## bulk GaAs (F-43m) in which Hf substitutes for 6.25% of the Ga (N_Hf = 1.4×10²¹ cm⁻³), non-SOC calculation, ordered array of neutral impurities, host at its undoped r2SCAN lattice constants
r2SCAN results
remark: not checked against measurements
Hf-projected weight of the conduction-band edge: 0.6 %
spin splitting at the bottom of the conduction band (E_minority − E_majority): 0.021 eV